DFT results

* MgScNS (P4/mmm, tetragonal): r²SCAN lowest optical phonon at the zone centre (negative if imaginary) -208.9 cm⁻¹
* ordered GaP0.5As0.5 (P3m1, trigonal), -1% biaxial strain in the (0001) plane: WC energy relative to the unstrained cell 2.577 meV/atom, mean in-plane stress, positive in tension -1.879 GPa